Computed values

am-InGaZnO4 with a surface OH concentration of 6.9 per nm², C atom (in C6H17HfN2O; bonded to 3 H and N; C-N 1.45 Å) of the adsorbed product of the step O-Hf(NEtMe)3* + H2O → O-Hf(NEtMe)2(OH)* + HNEtMe (earlier: Hf(NEtMe)4 binds at O-H and loses NEtMe as HNEtMe), coverage 0.86 per nm²; HSE06 ΔSCF on r2SCAN+rVV10 geometries (remark: not checked against measurements; one small patch, and a learned potential made the glass; the surface is metastable, as it has a lower form; the product may have lower forms); core-level C 1s binding-energy shift relative to C bonded to 3 H and N in gaseous Hf(NEtMe)4, a mean over 4 such atoms: -1.00 eV
bare cubic TaN(100), distorted, C atom (bonded to 3 H and C) of intact adsorbed BuSH, coverage 0.65 per nm²; r2SCAN ΔSCF on r2SCAN+rVV10 geometries (remark: not checked against measurements; the thin slab distorts; the surface is metastable, as it has a lower form; the slab is probably too thin, so it may be 0.4 eV off; the hole is probably overscreened in this small cell); core-level C 1s binding-energy shift (relative to C bonded to 3 H and C in gaseous BuSH, after adding the adsorbate-free surface's work function): -1.38 eV; final-state (screening) part of the C 1s shift (relative to C bonded to 3 H and C in gaseous BuSH, after adding the adsorbate-free surface's work function): -1.94 eV
adsorbate-free Ru(0001), C atom (bonded to H, 2 C and Ru, and to Ru of the surface) of intact adsorbed RuCp2, coverage 0.99 per nm²; r2SCAN ΔSCF on r2SCAN+rVV10 geometries (remark: not checked against measurements; partly dissociated, with a bond stretched by over 18%); work-function-corrected C 1s BE shift (adsorbate-free surface Φ added) relative to C bonded to H, 2 C and Ru in gas-phase Ru(C5H5)2: -0.78 eV; initial-state part of the C 1s shift (relative to C bonded to H, 2 C and Ru in gaseous RuCp2, after adding the adsorbate-free surface's work function): 1.90 eV; final-state (screening) part of the C 1s shift (relative to C bonded to H, 2 C and Ru in gaseous RuCp2, after adding the adsorbate-free surface's work function): -2.68 eV
amorphous HfO2 with 6.7 F per nm², C atom (bonded to H, 2 C and Hf; one of 5 alike) of intact adsorbed HfCp(NMe2)3, coverage 0.84 per nm²; PBEsol ΔSCF on r2SCAN+rVV10 geometries (remark: not checked against measurements; one small patch, and a learned potential made the glass; the surface is metastable, as it has a lower form); shift in carbon 1s binding energy from that of carbon bonded to H, 2 C and Hf in gaseous cyclopentadienyltris(dimethylamido)hafnium: 0.75 eV
W(110), with half a layer of O in threefold hollows (2×1), C atom (in C2H5; bonded to 3 H and C) of the adsorbed product of the step ZnEt2 → ZnEt* + Et*, coverage 0.88 per nm²; r2SCAN ΔSCF on r2SCAN+rVV10 geometries (remark: not checked against measurements; the product may have lower forms); C 1s CLS (reference: C bonded to 3 H and C in gas-phase Et2Zn, work function φ of the adsorbate-free surface added): -1.16 eV; initial-state part of the C 1s shift (relative to C bonded to 3 H and C in gaseous ZnEt2, after adding the adsorbate-free surface's work function): 1.11 eV; final-state (screening) part of the C 1s shift (relative to C bonded to 3 H and C in gaseous ZnEt2, after adding the adsorbate-free surface's work function): -2.27 eV
α-cristobalite SiO2(101) with 4.9 single silanols per nm², C atom (in C6H8Ir; bonded to H, 2 C and Ir; one of 4 alike) of the adsorbed product of the step O-H* + Ir(MeCp)(chd) → O-Ir(chd)* + MeCpH (chd = 1,3-cyclohexadiene), coverage 0.61 per nm²; HSE06 ΔSCF on r2SCAN+rVV10 geometries (remark: not checked against measurements; the product may have lower forms); core-level C 1s binding-energy shift (relative to C bonded to H, 2 C and Ir in gaseous Ir(MeCp)(chd), a mean over 2 such atoms): 0.71 eV
bare C54-TiSi2(001), C atom (bonded to H, O and 2 C; one of 4 alike) of intact adsorbed Ti(OiPr)4, coverage 0.64 per nm²; PBEsol ΔSCF on r2SCAN+rVV10 geometries (remark: not checked against measurements; the thin slab distorts; the surface is metastable, as it has a lower form); core-level C 1s binding-energy shift (relative to C bonded to H, O and 2 C in gaseous Ti(OiPr)4, after adding the adsorbate-free surface's work function): -1.52 eV
hydroxylated monoclinic ZrO2(001), with 7.5 bridging OH per nm², C atom (in C7H11HfN; bonded to H, 2 C and Hf; one of 5 alike) of the adsorbed product of the step O-H* + O-Hf(C5H5)(NMe2)2* → (O)2Hf(C5H5)(NMe2)* + HNMe2 (earlier: HfCp(NMe2)3 binds at O-H and loses NMe2 as HNMe2), coverage 0.93 per nm²; PBEsol ΔSCF on r2SCAN+rVV10 geometries (remark: not checked against measurements; the product may have lower forms); shift in carbon 1s binding energy from that of carbon bonded to H, 2 C and Hf in gaseous cyclopentadienyltris(dimethylamido)hafnium: -0.28 eV
bare Mo(110), C atom (in C5H4; bonded to 2 C, and to 2 Mo of the surface) of the adsorbed product of the step C5H5* → C5H4* + H* (earlier: Cp is adsorbed alone), coverage 0.89 per nm²; PBEsol ΔSCF on r2SCAN+rVV10 geometries (remark: not checked against measurements; the product may have lower forms); core-level C 1s binding-energy shift (relative to C bonded to H and 2 C in gaseous CpH, C-C 1.35 to 1.46 Å, after adding the adsorbate-free surface's work function): -1.59 eV
hydroxylated α-Al2O3(0001) surface with 15.3 bridging OH groups per nm², C atom (bonded to 3 H and O; one of 4 alike) of intact adsorbed Ti(OMe)4, coverage 0.73 per nm²; HSE06 ΔSCF on r2SCAN+rVV10 geometries (remark: not checked against measurements); core-level C 1s binding-energy shift (relative to C bonded to 3 H and O in gaseous Ti(OMe)4): -0.92 eV
TaC–monoclinic HfO2–TaC junction with all three layers (001)-oriented, C atom (bonded to 6 Ta at 2.18 to 2.24 Å; 3.1 Å from the defect's centre; 2.2 Å into the electrode from the electrode's outer plane) at a C vacancy (4.4 Å into the electrode from the electrode's outer plane) in a stack; r2SCAN ΔSCF (remark: atoms' shifts narrowly missed their lab check; one small model of the interface; the stack has a lower, rebuilt form); ΔE_B(C 1s) relative to the same atom in the defect-free system: 0.14 eV
clean bixbyite In2O3(111) surface, C atom (bonded to 3 H and C; 1.5 Å above the adsorbate-free surface's top heavy atom) of intact adsorbed Hf(NEtMe)4, coverage 0.56 per nm²; r2SCAN ΔSCF on r2SCAN+rVV10 geometries (remark: not checked against measurements); carbon 1s core-electron binding energy shift (ΔCEBE) from the C site with 3 H and one C as bonded neighbours in an isolated TEMAH molecule: 0.35 eV; ground-state (initial-state) contribution to the C 1s CLS relative to C bonded to 3 H and C in gas-phase Hf(NEtMe)4: 1.68 eV; final-state part of the C 1s binding-energy shift vs. C bonded to 3 H and C in gas-phase Hf(NEtMe)4: -1.33 eV
p(2×2) asymmetric-dimer phase of clean Si0.5Ge0.5(100), C atom (in C2H5; bonded to 3 H and C) of reacted GaEt3 (split into C4H10Ga (on Ge) and C2H5 (on Si)), coverage 0.82 per nm²; PBEsol ΔSCF on r2SCAN+rVV10 geometries (remark: not checked against measurements; one random arrangement of the alloy; other products may be lower); ΔBE(C 1s) vs. C bonded to 3 H and C in GaEt3(g): -1.01 eV
bare Pt(111), C atom (in C5MoO5; bonded to O, and to 3 Pt of the surface) of reacted Mo(CO)6 (split into C5MoO5 (on Pt) and CO (on Pt)), coverage 0.94 per nm²; r2SCAN ΔSCF on r2SCAN+rVV10 geometries (remark: not checked against measurements; other products may be lower); C 1s core-level shift (work function of the adsorbate-free surface added) with respect to C bound to O and Mo in gaseous molybdenum hexacarbonyl: -1.85 eV; initial-state part of the C 1s shift (relative to C bonded to O and Mo in gaseous hexacarbonylmolybdenum, after adding the adsorbate-free surface's work function): 1.22 eV; final-state (screening) part of the C 1s shift (relative to C bonded to O and Mo in gaseous hexacarbonylmolybdenum, after adding the adsorbate-free surface's work function): -3.07 eV
hydroxylated w-ZnO(10-10), 3.0 OH_t + 3.0 OH_b + 3.0 H2O per nm², C atom (in C2H6Ga; bonded to 3 H and Ga; one of 2 alike) of the adsorbed product of the step O-H* + GaMe3 → O-GaMe2* + CH4, coverage 0.75 per nm²; HSE06 ΔSCF on r2SCAN+rVV10 geometries (remark: not checked against measurements; the product may have lower forms); C 1s core-level shift (CLS) referenced to C with 3 H and one Ga as bonded neighbors in the free TMGa molecule: -1.01 eV
4H-SiC (P63mc), N(C)–Al(Si) pair, 4H polytype, charge 0, on the Si site with 4 C at 1.88 to 1.89 Å and the C site with 4 Si at 1.88 to 1.90 Å, atom: C with 3 Si at 1.84 to 1.86 Å and 1 Al at 1.96 Å, 2.0 Å from the defect; r2SCAN ΔSCF (remark: such values missed their lab check); ΔE_B(C 1s) relative to the same site in the perfect lattice: -0.61 eV; C 1s core-level shift with respect to the site-averaged pristine bulk value: -0.64 eV; initial-state term of ΔE_B(C 1s) (defective minus perfect crystal, same site): -0.64 eV; final-state contribution to the C 1s core-level shift relative to the same site in the perfect crystal: 0.03 eV
adsorbate-free Cu(100), C atom (in CH3; bonded to 3 H, and to 2 Cu of the surface; one of 2 alike) of reacted InMe3 (split into CH3In (on Cu) and 2 × CH3 (on Cu)), coverage 0.99 per nm²; RPBE ΔSCF on r2SCAN+rVV10 geometries (remark: not checked against measurements; other products may be lower); C 1s CLS (ref.: C bonded to 3 H and In in InMe3 gas, WF of adsorbate-free surface added): -1.41 eV
bare GaN(10-10), C atom (bonded to 3 H and C; C-C 1.53 Å; one of 3 alike) of intact adsorbed SiH3(NiPr2), coverage 1.01 per nm²; r2SCAN ΔSCF on r2SCAN+rVV10 geometries (remark: not checked against measurements; at best metastable, as a reacted form is lower); C 1s BE shift (reference: C attached to C and 3 H in SiH3(NiPr2) vapor): 0.24 eV; initial-state C 1s CLS vs. C with 3 H and one C as nearest neighbors in SiH3(NiPr2) vapor: 1.42 eV; final-state contribution to the C 1s core-level shift relative to C bonded to 3 H and C in gas-phase SiH3(NiPr2): -1.18 eV
adsorbate-free Ta(110), C atom (bonded to 3 H and C) of intact adsorbed EtOH, coverage 0.81 per nm²; PBEsol ΔSCF on r2SCAN+rVV10 geometries (remark: not checked against measurements; at best metastable, as a reacted form is lower); core-level C 1s binding-energy shift (relative to C bonded to 3 H and C in gaseous EtOH, after adding the adsorbate-free surface's work function): -0.41 eV
monoclinic HfO2(001) between Ti3AlC(001) electrodes, C atom (bonded to 1 Si at 1.99 Å and 5 Ti at 2.01 to 2.10 Å; bonded to the added Si; 2.0 Å into the electrode from the electrode's outer plane) at Si on Ti's site (in the electrode's outer plane) in a stack; PBEsol ΔSCF on r2SCAN geometries (remark: atoms' shifts narrowly missed their lab check; one small model of the interface; atoms move off their sites; the stack's own moments are left out); ΔE_B(C 1s) relative to the same atom in the defect-free system: 0.31 eV; C 1s chemical shift due to initial-state effects, relative to the same atom in the defect-free system: 0.33 eV; final-state (screening) contribution to the C 1s binding energy shift relative to the same atom in the defect-free structure: -0.02 eV
(NH2 + H)/Si(100)-(2×1) (one pair per dimer, all NH2 on one side of the row), C atom (in CHF2; bonded to H and 2 F, and to N of the surface) of reacted CF2 (turned into CHF2 (with H from the slab, on N)), coverage 0.85 per nm²; PBEsol ΔSCF on r2SCAN+rVV10 geometries (remark: not checked against measurements; other products may be lower; less sure, as electrons probably drifted into a level that the hole pulls down); C 1s CLS relative to C coordinated to 2 F in an isolated CF2 molecule: -3.83 eV
clean Cu2O(111), C atom (bonded to O and Mo; one of 4 alike) of intact adsorbed Mo(CO)6, coverage 0.81 per nm²; r2SCAN ΔSCF on r2SCAN+rVV10 geometries (remark: not checked against measurements; another termination may be more stable; the surface is metastable, as it has a lower form; partly dissociated, with a bond stretched by over 18%; includes a rearrangement of the slab; a bond of the surface opens; less sure, as electrons probably drifted into a level that the hole pulls down); core-electron binding-energy shift of C 1s relative to C bonded to O and Mo in molybdenum hexacarbonyl vapour: -1.56 eV; final-state (screening) part of the C 1s shift (relative to C bonded to O and Mo in gaseous hexacarbonylmolybdenum): -1.83 eV
SiO2-covered 4H-SiC(1-100), C atom (bonded to 1 C at 1.50 Å and 3 Si at 1.92 to 1.98 Å; bonded to the added C; 1.4 Å into the 4H-SiC from the interface) at C on Si's site (charge +1; spin moment 1 μB; 2.3 Å into the 4H-SiC from the interface) in a stack; r2SCAN ΔSCF on HSE06 geometries (remark: atoms' shifts narrowly missed their lab check; one small model of the interface; the mean of any spin-split line); C 1s XPS peak shift toward higher binding energy relative to the mean line inside defect-free 4H-SiC: 1.56 eV
adsorbate-free Al(111), C atom (bonded to 3 H and N; one of 6 alike) of intact adsorbed ZrCp(NMe2)3, coverage 0.91 per nm²; r2SCAN ΔSCF on r2SCAN+rVV10 geometries (remark: not checked against measurements; partly dissociated, with a bond stretched by over 18%; the hole is probably overscreened in this small cell); C 1s binding energy plus the adsorbate-free surface's work function, minus the 1s binding energy of C bonded to 3 H and N in gas-phase ZrCp(NMe2)3: -0.99 eV; final-state (screening) part of the C 1s shift (relative to C bonded to 3 H and N in gaseous ZrCp(NMe2)3, after adding the adsorbate-free surface's work function): -2.02 eV